According to rev-vdW-DF2, a 2-atom Sn nanocluster on the Si(100)-(2×1) surface whose dimer atoms are each terminated by one H (not reacted with the substrate) (remark: the same calculation in r2SCAN+rVV10 missed its lab check; rests on an intact structure that is metastable against reacting with the surface; the flat form isn't level) has an energy of the heaped or upright form less the flat-lying form of 0.70 eV.

At the rev-vdW-DF2 level, a cluster of 2 Sn atoms on α-cristobalite SiO2(101) terminated by 2.4 OSi(CH3)3 and 2.4 OH groups per square nanometer (not reacted with the substrate) (remark: the same calculation in r2SCAN+rVV10 missed its lab check; may include a change of the surface itself; an atom lies within the surface) shows an energy of the heaped or upright form less the flat-lying form of -0.18 eV.

According to GGA-PBEsol, a 3-atom Co cluster on bare α-MoO3(010) (unreacted with the surface) (remark: the same calculation in r2SCAN+rVV10 missed its lab check; may include a change of the surface itself; an atom lies within the surface) has an energy of the heaped or upright form less the flat-lying form of 0.08 eV.

According to rev-vdW-DF2, a 5-atom Sn cluster on monolayer 1T-HfS2 (unreacted with the surface) (remark: the same calculation in r2SCAN+rVV10 missed its lab check) has an energy of the heaped or upright form less the flat-lying form of 0.15 eV.

According to r2SCAN+rVV10, an adsorbed titanium cluster of 4 atoms on clean NiAl(110) (not reacted with the substrate) (remark: this method missed its lab check) has an energy of the heaped or upright form less the flat-lying form of 1.39 eV.

At the r2SCAN+rVV10 level, a 2-atom Sb cluster on monolayer 1T-PtSe2 (unreacted with the surface) (remark: this method missed its lab check) shows an energy of the heaped or upright form less the flat-lying form of 0.22 eV.

At the GGA-PBEsol level, a cluster of 3 Ta atoms on the clean rutile TiO2(110) surface (not reacted with the substrate) (remark: the same calculation in r2SCAN+rVV10 missed its lab check; rests on an intact structure that is metastable against reacting with the surface; depends on the slab's thickness) shows an energy of the heaped or upright form less the flat-lying form of 1.31 eV.

At the rev-vdW-DF2 level, an adsorbed magnesium cluster of 5 atoms on clean MgO(100) (not reacted with the substrate) (remark: the same calculation in r2SCAN+rVV10 missed its lab check; a larger cell may hold a lower, longer shape) shows an energy of the heaped or upright form less the flat-lying form of -0.31 eV.

According to GGA-PBEsol, a 2-atom Sb cluster on bare InP(110) (unreacted with the surface) (remark: the same calculation in r2SCAN+rVV10 missed its lab check) has an energy of the heaped or upright form less the flat-lying form of 1.19 eV.

According to r2SCAN+rVV10, a 4-atom Mn cluster on bare GaAs(110) (unreacted with the surface) (remark: this method missed its lab check; an atom lies within the surface; may include a change of the surface itself; rests on an intact structure that is metastable against reacting with the surface; its magnetic state differs between methods; the flat form isn't level) has an energy of the heaped or upright form less the flat-lying form of -0.11 eV.

At the GGA-PBEsol level, a 5-atom Nb cluster on bare TiN(111), ending in Ti (unreacted with the surface) (remark: the same calculation in r2SCAN+rVV10 missed its lab check; includes a change of the slab's own moment; the slab's magnetism may be an artefact) shows an energy of the heaped or upright form less the flat-lying form of 1.01 eV.

According to r2SCAN+rVV10, Mg_6/CoSi2(111) (bare, Si-Co-Si-terminated) (not reacted with the substrate) (remark: this method missed its lab check; a larger cell may hold a lower, longer shape) has an energy of the heaped or upright form less the flat-lying form of 0.70 eV.

According to r2SCAN+rVV10, a 5-atom Pd cluster on β-Si3N4(10-10) with 4.5 NH2 and 4.5 NH per nm² (unreacted with the surface) (remark: this method missed its lab check; the flat form isn't level) has an energy of the heaped or upright form less the flat-lying form of -0.85 eV.